Simulation summary

Within GAM, germanium incorporated on the antimony sublattice (Ge_Sb) in CuPt6Sb (space group No. 225) (on 1 of 4 sublattice sites) (remark: doubtful: it includes the strain energy of another functional's geometry) is found to have a substitution energy of -0.19 eV. Lead incorporated on the tin sublattice (Pb_Sn) in SnAuNi2 (space group No. 139) (on 1 of 8 sublattice sites) was studied in r2SCAN meta-GGA, where its substitution energy equals 0.91 eV. Ruthenium incorporated on the titanium sublattice (Ru_Ti) in AlCu2Ti (space group No. 225) (on 1 of 8 sublattice sites) was studied in PET-OMat-S (machine-learned potential), where its substitution energy equals 1.40 eV. Within HSE06 hybrid DFT, tin incorporated on the arsenic sublattice (Sn_As) (next to 2 Bi and 4 Sb) in BiSbAs2 (space group No. 6) (on 1 of 16 sublattice sites) (remark: doubtful: it includes the strain energy of another functional's geometry) is found to have a substitution energy of 0.29 eV.